{"formula": "aqueous conversion of [Zr(C2H4NO2)(C2H5NO2)(OH)(H2O)3]²⁺ (pentagonal bipyramidal, singlet, ligand bound by 1 amine N and 2 carboxyl O, protonated at amine N) to [Zr(C2H5NO2)2(OH)2(H2O)3]²⁺ (pentagonal bipyramidal, singlet, ligand bound by 2 carboxyl O, protonated at amine N ×2)", "case": "balanced by liquid water; ligand, in any protonation state: glycinate", "xc": "ωB97M-V/SMD//B3LYP-D4 with no outer waters", "remark": "not checked against measurements", "standard Gibbs free energy change at 25 °C [kJ/mol]": 28.3}
{"formula": "interstitial Cl in amorphous InGaZnO4", "case": "at a site where it rests at charge -1 as a chloride ion, with Cl bonded to Ga at 2.47 Å, In at 2.67 Å, Zn at 2.76 Å, In at 2.97 Å, Fermi level at the conduction band minimum, against ½Cl2", "xc": "HISS", "remark": "a learned potential made the glass; not checked against measurements; one site in one model", "E^f (q = -1) [eV]": -1.36}